First-principles data

| formula | space group | system | method | cell volume per atom [Å3/atom] |
|---|---|---|---|---|
| SnCdSe₂ | No. 166 | - | MACE-MPA-0 (machine-learned potential) | 25.8 |
| FeMoSi₂ | No. 4 | biaxially strained by -1% in the (001) plane | MACE-MPA-0 (machine-learned potential) | 12.9 |
| TaMo6 | Fmmm | +1% uniaxial strain along [010] | PBE | 16.2 |
| CuGe₃Te₄ | No. 65 | at a pressure of 2 GPa | PET-MAD-S 1.6 (machine-learned potential) | 24.0 |
| Lu2YAlO6 | I4/m | - | PBEsol | 11.8 |
| TiSnS₄ | No. 74 | at a pressure of 3 GPa | SevenNet-l3i5 (machine-learned potential) | 21.2 |
| Nb₂CAs MAX phase | - | biaxially strained by -1.2% in the (0001) plane | PET-OMat-S (machine-learned potential) | 14.4 |
| Co₄Ge₇Si | No. 5 | [100] axis strained uniaxially by +0.75% | PET-OMat-S (machine-learned potential) | 14.4 |